Simulation summary

Crystal & Space group & System & Theory & Remark & Result & lab value \\
\hline
TiPBr & - & sheet, +1.5% uniaxial strain in its plane, at right angles to a shortest lattice vector & PET-OMat-S (machine-learned potential) & - & E$_{strained}$ − E$_{unstrained}$ 2.470 meV per atom; uniaxial stress as force per unit width (positive for tension) 1.797 N/m & - \\
cubic ScPb$_2$TaO$_6$ & No. 225 & - & SCAN & doubtful: it includes the strain energy of another functional's geometry & structural energy difference relative to the P4/mmm form -24.08 meV per atom & - \\
B2NSb & R3m & - & DFT-PBE & - & volume per atom 12.4 A^3/atom & - \\
wurtzite AlSb & - & +2.25% (0001) biaxial strain & PBE+D3 & - & electron effective mass 0.15 mₑ & unstrained AlSb (zincblende, F-43m): electron mass 0.39 m_e \\
AlB$_3$N$_4$ & No. 12 & - & DFT (LDA) & - & calculated bandgap 2.62 eV & - \\
Sr$_2$BiNbO$_6$ & No. 25 & - & rVV10 & - & volume per atom 17.1 A^3/atom & - \\
ordered Hg$_{0.375}$Zn$_{0.625}$S & No. 6 & uniaxial strain ∥ [010]: +2% & PET-OMAD-S (machine-learned potential) & - & volume per atom 21.5 A^3/atom & - \\
Ga3PAs2 & Imm2 & - & GFN1-xTB (tight binding) & without LO-TO splitting & ω$_{max}$(Γ) 308 1/cm & - \\
LiBiV$_4$O$_{12}$ & No. 2 & under 10 GPa & PBE0 & - & calculated bandgap 3.04 eV & - \\
TaWCr$_2$P$_4$ & No. 38 & sheared by +6.75% between the [100] and [010] axes & SCAN & - & density of states within about 0.2 eV of the Fermi energy 0.384 states/eV per atom; E$_{strained}$ − E$_{unstrained}$ 36.98 meV per atom; τ 12.85 GPa & - \\
Ga$_3$B$_5$N$_6$P$_2$ & No. 156 & - & rVV10 & - & volume per atom 13.8 A^3/atom & - \\
BiNbSe$_4$ & No. 10 & - & PBE+D3(BJ) & - & shortest center-to-vertex distance in the Nb coordination polyhedron 2.576 Å; longest Nb–neighbour distance in the first coordination sphere 2.631 Å & - \\
Cd3Al & I4/mmm & at 8 GPa & DFT-PBE & - & unit-cell parameter a 4.245 Å; unit cell dimension c 8.447 Å; crystallographic density D$_x$ 7.947 g/cm³; avg. NN distance r$_{NN}$ 2.994 Å & - \\
stannite Cu$_2$HgSiTe$_4$ & - & uniaxial strain ∥ [110]: -0.75% & DFT-PBE & - & E$_{strained}$ − E$_{unstrained}$ 0.329 meV per atom & - \\
Ge$_2$Si & No. 12 & (001) in-plane biaxial strain of +1%, no out-of-plane cell relaxation & DFT-PBEsol & - & wavenumber of the lowest-lying optical phonon at the Brillouin zone centre (negative if imaginary) 83.98 1/cm & - \\
Cd$_4$ZnSe$_4$Te & No. 160 & uniaxial strain ∥ [0001]: -1% & DFT-PBE & - & E$_{strained}$ − E$_{unstrained}$ 0.631 meV per atom; σ (uniaxial, tension positive) -0.597 GPa & - \\